Computed values

| Compound | Symmetry | Case | Method | Largest screened d-shell local moment in the paramagnetic phase [Bohr magnetons] | Largest instantaneous d-electron local moment [Bohr magnetons] |
|---|---|---|---|---|---|
| tetragonal FeAlSi (iron aluminum silicide) | I4mm, #107 | Pb substitutional on Al, 1 in every 9 substituted | PBEsol+DMFT | 0.794 | 1.764 |
| hexagonal vanadium diselenide | P-6m2, #187 | Bi substitutional on Se (site 1 of 4), 1 in every 24 substituted | PBEsol+DMFT | 0.928 | 2.055 |
| Ni3Si | Pm-3m | - | PBEsol+DMFT | 0.074 | 1.002 |
| B1 hafnium monocarbide | - | Pd substitutional on Hf, 12.5% Pd-doped | PBEsol+DMFT | 0.018 | 1.007 |
| MnAl | Pm-3m | V substituting for Mn, 1 in 16 | PBEsol+DMFT | 2.572 | 2.964 |
| trigonal Nb5V3C3N5 | P3m1, #156 | - | PBEsol+DMFT | 0.242 | 1.741 |
| D019 Fe3Ga | P63/mmc, #194 | Ni substitutional on Ga, 1 in every 6 substituted | PBEsol+DMFT | 1.421 | 2.159 |
| orthorhombic Ti2CrCN2 | Immm, #71 | - | PBEsol+DMFT | 1.939 | 2.493 |
| B20 CoSi | P213 | - | PBEsol+DMFT | 0.061 | 1.313 |
| D019 MoCo3 | - | W substitutional on Mo, 1 in every 6 substituted | PBEsol+DMFT | 0.257 | 1.772 |
| orthorhombic Sr2Cu3O5 (strontium copper oxide) | Cmmm, #65 | - | PBEsol+DMFT | 0.341 | 0.907 |
| tetragonal Fe-Pt-Pd compound FePtPd2 | P4/mmm, #123 | - | PBEsol+DMFT | 2.926 | 3.055 |